CdPbF6 (R-3); DD-RSH-CAM; theoretical E_g 7.64 eV
HgZnSe2 (Pmc21); DFT-HSE06; theoretical E_g 0.95 eV
Hg2BeSeTe2 (Imm2), under 3 GPa pressure; PBEsol+D3(BJ) (remark: doubtful: the gap is so narrow that the bands may be crossed or inverted); theoretical E_g 0.09 eV
BaNi3Ga2 (P6/mmm); BEEF-vdW; theoretical E_g 0.00 eV
KLa2NbO6 (C2/m), ε_biax = -1.5% in the (010) plane; evGW0@r2SCAN; theoretical E_g 5.85 eV
BaNiGa2 (R-3m); HSE12s; theoretical E_g 0.00 eV
AgGa2SbTe2 (I-4m2); PBE0+SOC; theoretical E_g 0.80 eV
ScCuO2 (P-421m); DFT-HSE06; theoretical E_g 2.38 eV; vs experimental value: ScCuO2 (phase not stated): optical gap 3.3 eV
LuOF (P21/c); DFT-HSE06; theoretical E_g 6.44 eV
Ba3In4O9 (R32); DFT-HSE06; theoretical E_g 3.08 eV
Y2ScCu3O6 (C2/m); DD-r2SCANH; theoretical E_g 4.33 eV
NaAgAl2S4 (I-4), ε_biax = -1% in the (001) plane; HISS; theoretical E_g 4.24 eV